Calculated properties

Calculations on molybdenum incorporated on the tantalum sublattice (Mo_Ta) in rhombohedral Ta2CrMn3 intermetallic [R-3m] (1 in 8) with r²SCAN (remark: doubtful) yield a lattice constant a of 4.961 Å, a lattice constant c of 11.65 Å, a mean distance from the doped site to its 16 nearest neighbours of 2.893 Å and a change in volume per atom of -0.440 %. Calculations on cobalt incorporated on the aluminum sublattice (Co_Al) (next to 8 Al and 4 Ti) in tetragonal TiAl2 intermetallic [I41/amd] (1 in 16) with r²SCAN yield a lattice constant a of 3.925 Å, a lattice constant c of 24.00 Å, a mean distance from the doped site to its 12 nearest neighbours of 2.741 Å and a change in volume per atom of -1.888 %. With r²SCAN, we obtain for monoclinic tantalum niobium carbide (Ta5Nb3C4) [Cm] a lattice constant a of 11.29 Å, a lattice constant b of 3.119 Å, a lattice constant c of 10.81 Å and a β of the conventional cell of 118.6 °. Calculations on Au substituting for Cu in Cu6GaO8 [I4/mmm] (1 in 12) with r²SCAN yield a lattice constant a of 6.443 Å, a lattice constant c of 8.974 Å, a mean distance from the doped site to its 4 nearest neighbours of 2.000 Å and a change in volume per atom of 2.372 %. Calculations on copper incorporated on the silver sublattice (Cu_Ag) in triclinic silver gold sulfide (AgAuS2) [P-1] (1 in 9) with r²SCAN yield a lattice constant a of 3.525 Å, a lattice constant b of 4.321 Å, a lattice constant c of 6.487 Å, a mean distance from the doped site to its 2 nearest neighbours of 2.186 Å and a change in volume per atom of -0.502 %. With r²SCAN, we obtain for monoclinic Mg3La4Co2 intermetallic [P2/m] a lattice constant a of 8.116 Å, a lattice constant b of 3.730 Å, a lattice constant c of 8.912 Å, a density of 5.089 g/cm³, a mean distance to the nearest neighbour of 2.776 Å and a β of the conventional cell of 115.5 °. Calculations on hexagonal Rh3Cu intermetallic [P-6m2] with r²SCAN yield a lattice constant a of 2.675 Å, a lattice constant c of 8.610 Å, a density of 11.59 g/cm³, a mean distance to the nearest neighbour of 2.636 Å and a shortest distance between two atoms of 2.624 Å. With r²SCAN, we obtain for In3AlAs3Sb [Pm] a lattice constant a of 6.098 Å, a lattice constant b of 4.315 Å and a lattice constant c of 8.667 Å. Calculations on magnesium incorporated on the scandium sublattice (Mg_Sc) in rhombohedral cesium scandium sulfide (CsScS2) [R-3m] (1 in 7) with r²SCAN yield a lattice constant a of 3.881 Å, a lattice constant c of 23.88 Å, a mean distance from the doped site to its 6 nearest neighbours of 2.672 Å and a change in volume per atom of 0.041 %. With r²SCAN, we obtain for tetragonal SrAg2Bi2 intermetallic [P4/nmm] a lattice constant a of 4.778 Å, a lattice constant c of 12.44 Å, a density of 8.434 g/cm³, a mean distance to the nearest neighbour of 3.002 Å and a shortest distance between two atoms of 2.763 Å. With r²SCAN, we obtain for BaLaAu2Sn2 [P-3m1] a lattice constant a of 4.828 Å, a lattice constant c of 8.587 Å, a density of 8.693 g/cm³, a mean distance to the nearest neighbour of 3.025 Å and a shortest distance between two atoms of 2.789 Å. Calculations on tetragonal strontium calcium molybdenum oxide (SrCaMo2O8) [I-4m2] with r²SCAN yield a lattice constant a of 7.530 Å and a lattice constant c of 6.708 Å.